Calculated properties

Ta(NH3)I3* dissociation to Ta(NH2)I3* + H* over ε-TaN(10-11) with N termination; optB88-vdW//rev-vdW-DF2 (remark: this method puts whole depositions too far uphill); energy of reaction with all species adsorbed separately: -1.23 eV
H-terminated Si(001)-(2×1), reaction SiH3CH3(g) + H* → SiH2CH3* + H2(g) (exchange with a surface group; the two bonds swap partners) at a surface Ge atom next to Si, cell area 2.36 nm²; rev-vdW-DF2//r2SCAN+rVV10 (remark: not checked against measurements; a state may be no true minimum); ΔE_rxn from separated reactants to products still adsorbed on the surface: -0.44 eV; desorption energy E_des of the gaseous product: 0.03 eV
Cu (111), bare, reaction Hf(MeCp)2Me(OMe) → C14H19HfO* + H* (by C-H scission; Hf(MeCp)2Me(OMe) = methoxo(methyl)bis(methylcyclopentadienyl)hafnium), surface cell area 1.48 nm²; RPBE//r2SCAN+rVV10 (remark: not checked against measurements); reaction energy from the separated reactants to the adsorbed products, with the surface annealed: 1.83 eV
the reaction Mo(OH)Cl4* → MoOCl4* + H* on Mo/N-terminated β-Mo2N(001); RPBE//rev-vdW-DF2 (remark: this method puts whole depositions too far uphill); energy of reaction with all species adsorbed separately: -0.38 eV
the reaction CH3O* → CH3* + O* on Ru(0001); r2SCAN+rVV10//rev-vdW-DF2 (remark: not checked against measurements); energy of reaction with all species adsorbed separately: -1.16 eV
porous OSG (SiCOH) with CH3/Si = 2/3 (Si27C18O45H54 cell), reaction Si-CH3 + NH3 → Si-NH2 + CH4 of one molecule with one Si-CH3 bond, attack on Si bonded to 3 O and 1 C, cleaving one typical 1.83 Å bond to C that carries 3 H and 1 Si, at 110°, 110° and 112° to that bond; rev-vdW-DF2 on r2SCAN+rVV10 geometries (remark: the same calculation in r2SCAN+rVV10 missed its lab check on reaction energies; the glass is a bond-switching model); E_products − E_reactants (free molecule and empty glass as reactants, byproduct removed to the gas phase): -0.61 eV
(110) surface of molybdenum carrying 3.6 Cl per nm² on the terrace, etch step *MoO2 + *Cl → MoO2Cl(g) (the Mo is an adatom, and takes Cl from the terrace), 1.12 nm² supercell; RPBE//r2SCAN+rVV10 (remark: not checked against measurements); ΔE_rxn (to adsorbed products): 0.05 eV; reaction energy with the product kept adsorbed in its lowest-energy geometry found: 0.02 eV
amorphous Si3N4 with 4.3 NH2 and 4.3 NH per nm², reaction [CHO2]* + Hf(NMe2)4 → NMe2* + [CHO2]Hf(NMe2)3 (Hf(NMe2)4 = tetrakis(dimethylamido)hafnium) at a full inhibitor layer of HCOOH (bound by HCOOH + NH2* → CHO2* + NH3; 4.3 per nm²), less one molecule per cell,, 1.16 nm² cell; HSE06-D3(BJ)//r2SCAN+rVV10 (remark: not checked against measurements; its edge-sharing tetrahedra may be unusually reactive; one patch of a glass that a learned potential made; the slab has a lower form); E(adsorbed products) − E(separated reactants): -1.62 eV; E(separated products) − E(separated reactants): -0.82 eV
amorphous MoO3 with 4.1 × 10¹⁴ OH/cm² (model of Mo native oxide), reaction Hf(OtBu)4 → HfC16H36O4(H)* (in which the surface's O-H bond parts, with what it took from the surface in brackets; Hf(OtBu)4 = tetrakis(tert-butoxo)hafnium), surface cell area 1.46 nm²; rev-vdW-DF2//r2SCAN+rVV10 (remark: not checked against measurements; one patch of a glass that a learned potential made); reaction energy from the separated reactants to the adsorbed products, with the surface annealed: -1.93 eV
Al(N(CH3)3)* → Al* + N(CH3)3* on the Ni(111) surface; optB88-vdW//rev-vdW-DF2 (remark: this method puts whole depositions too far uphill); energy of reaction with all species adsorbed separately: 0.28 eV
splitting of SiHOC(CH3)(CHC(CH3)(O))* on Ir(211) into co-product adsorbates acetylacetonate (acac*) and SiH*, acac: acetylacetonate; optB88-vdW//rev-vdW-DF2 (remark: not checked against measurements); energy of reaction with all species adsorbed separately: -0.43 eV
methylated a-SiO2 slab modeling SiOCH, bearing 2.8 Si-CH3 groups and 1.4 OH groups per nm², reaction [C8H18O3P]* + Ru(tmm)(CO)3 → [C8H18O3P]Ru(tmm)(CO)2* + CO (Ru(tmm)(CO)3 = tricarbonyl(trimethylenemethane)ruthenium) at a full inhibitor layer of octylphosphonic acid (bound by OctPO3H2 + OH* → PC8H18O3* + H2O; 0.7 per nm²), surface cell area 1.45 nm²; ωB97M-V//r2SCAN+rVV10 (remark: not checked against measurements; one patch of a glass that a learned potential made; the slab may have a lower form); E(adsorbed products) − E(separated reactants): 0.63 eV
Al(CH3CH(CH3)O)Cl2* → AlCl2* + CH3CH(CH3)O* on the Al-terminated Al3Ti(110) surface; rev-vdW-DF2 (remark: this method puts whole depositions too far uphill); energy of reaction with all species adsorbed separately: 0.50 eV
a-InGaZnO4, reaction Zn-O + HF → Zn-F + H-O of one molecule with one Zn-O bond, one scissile bond of 2.05 Å picked for a low-energy TS, attacked Zn centre bearing 4 O, departing O bearing 2 Ga and 2 Zn at 99°, 113° and 126° to the scissile bond; r2SCAN+rVV10 (remark: this method missed its lab check on reaction energies; a learned potential made the glass; other bonds change too; the search is unsure in glasses with a metal; the molecule falls apart with no barrier); reaction energy ΔE referenced to the isolated molecule and the bare glass, negative if favorable: -0.59 eV
a-TiO2 (4.1 OH/nm²), reaction O-H* + HfCl4 → O-HfCl3* + HCl at a full inhibitor layer of bis(dimethylamino)dimethylsilane (bound by SiMe2(NMe2)2 + H* → SiC4H12N* + C2H7N; 2.0 per nm²), less one molecule per cell,, surface cell area 1.46 nm²; r2SCAN+rVV10 (remark: not checked against measurements; one patch of a glass that a learned potential made); E(separated products) − E(separated reactants): -0.82 eV
the reaction CH3C(CH)OH* → CH3C(C)OH* + H* on Ru/Si-terminated CsCl-type RuSi(110); optB88-vdW//rev-vdW-DF2 (remark: not checked against measurements); energy of reaction with all species adsorbed separately: -0.15 eV
H loss from cyclo[C(CH2CH3)CH2CH2CH2CH]* to the surface, giving cyclo[C(CH2CH3)CH2CH2CHCH]* + H*, on Ni/Si-terminated NiSi(111); r2SCAN+rVV10//rev-vdW-DF2 (remark: not checked against measurements); energy of reaction with all species adsorbed separately: -0.83 eV
the reaction O2* → 2 O* on Si-terminated NbSi2(10-12); RPBE//rev-vdW-DF2 (remark: not checked against measurements; the surface itself rearranges); energy of reaction with all species adsorbed separately: -4.72 eV
O-covered TiN(111) (1 ML O in the sites the next N layer would occupy), 1/3 of the O carrying H, reaction O-H* + Ru(tmm)(CO)3 → O-Ru(CO)3(tmm·H)* (Ru(tmm)(CO)3 = tricarbonyl(trimethylenemethane)ruthenium) at a full inhibitor layer of trimethoxy(propyl)silane (bound by Si(nPr)(OMe)3 + H* → SiC5H13O2* + CH4O; 1.8 per nm²), less one molecule per cell,, surface cell area 1.62 nm²; rev-vdW-DF2//r2SCAN+rVV10 (remark: not checked against measurements); E(adsorbed products) − E(separated reactants): -0.47 eV
PF3(ads) → PF2(ads) + F(ads) on the Rh(111) surface; r2SCAN+rVV10//rev-vdW-DF2 (remark: not checked against measurements; the slab's lower magnetic state isn't used); energy of reaction with all species adsorbed separately: 0.32 eV
reaction Si3H8* + Cl* → SiH3SiH2SiH2* + HCl* on Si-terminated tetragonal MoSi2(112); RPBE//rev-vdW-DF2 (remark: not checked against measurements); energy of reaction with all species adsorbed separately: 0.60 eV
N-adatom-decorated InN(0001)-(2×2) covered with H apart from the reacting site, reaction NH2* + H* → NH3(g) (recombinative desorption) at an adatom and the nearest rest atom (N-H and In-NH2), 1.30 nm² supercell; rev-vdW-DF2//r2SCAN+rVV10 (remark: not checked against measurements); reaction energy with products still adsorbed: 1.40 eV
surface reaction CHCNC_ads → CHC_ads + CN_ads at the Al/Ir-terminated (110) surface of IrAl; RPBE//rev-vdW-DF2 (remark: not checked against measurements); energy of reaction with all species adsorbed separately: -0.39 eV
reaction Ni(iPr-amd)* + H* → Ni* + HiPr-amd* on Si-terminated NiSi2(111), HiPr-amd: N,N'-diisopropylacetamidine, iPr-amd: N,N'-diisopropylacetamidinate; optB88-vdW//rev-vdW-DF2 (remark: this method puts whole depositions too far uphill); energy of reaction with all species adsorbed separately: 0.73 eV
fluorinated monoclinic HfO2(001), with 7.6 bridging F per nm², etch step HCl(g) → Cl (on 1 Hf) + H (on 1 O) (HCl splitting its H-Cl bond, starting over Hf and O), 1.06 nm² supercell; RPBE//r2SCAN+rVV10 (remark: not checked against measurements; the surface is metastable, as it has a lower form); energy of reaction, separated reactants to product: -0.61 eV
the reaction CH3CH2CH3* → CH3CHCH3* + H* on Si/Ti-terminated C54-TiSi2(131) (axes a < b < c); RPBE//rev-vdW-DF2 (remark: not checked against measurements); energy of reaction with all species adsorbed separately: 0.59 eV
the reaction Al(C2H5)3I* → Al(C2H5)2I* + C2H5* on Al-terminated θ-CuAl2(001); optB88-vdW//rev-vdW-DF2 (remark: this method puts whole depositions too far uphill); energy of reaction with all species adsorbed separately: -0.46 eV
reaction Me-amd* → CH3CNCH3* + CH3N* on Al-terminated RuAl(100), Me-amd: N,N'-dimethylacetamidinate; r2SCAN+rVV10//rev-vdW-DF2 (remark: not checked against measurements); energy of reaction with all species adsorbed separately: 0.95 eV
W (110), bare, reaction [C3H9O3Si]* + HfCl4 → Cl* + [C3H9O3Si]HfCl3* at a full inhibitor layer of trimethoxy(phenyl)silane (bound by SiPh(OMe)3 → SiC9H13O3* + ½ H2; 1.3 per nm²), surface cell area 1.48 nm²; rev-vdW-DF2//r2SCAN+rVV10 (remark: not checked against measurements); E(adsorbed products) − E(separated reactants): -1.51 eV
(0001) surface of rhenium carrying 1.0 Cl per nm² on the terrace, etch step *Re + *Cl → ReCl(g) (the Re is an adatom, and takes Cl from the terrace), 1.05 nm² supercell; r2SCAN+rVV10 (remark: not checked against measurements; the open-shell product is less sure); overall reaction energy to the desorbed products: 6.63 eV; desorption energy (E_des) of the gas-phase product: 6.84 eV
clean Si(111)-(2×2) with adatoms, reaction SnH4(g) → SnH3* + H* (dissociative adsorption; SnH3 goes to the Si adatom and H to the Si rest atom) at an adatom and the nearest rest atom (bare Si and bare Si), 1.54 nm² supercell; RPBE//r2SCAN+rVV10 (remark: not checked against measurements; other bonds change too; the product isn't quite the equation's); product energy referenced to the separated reactants: -0.84 eV
reaction Rh(acac)3* → Rh(acac)2* + acac* on Si-terminated MnP-type RhSi(011) (axes b < a < c), acac: acetylacetonate; RPBE//rev-vdW-DF2 (remark: this method puts whole depositions too far uphill); energy of reaction with all species adsorbed separately: -2.66 eV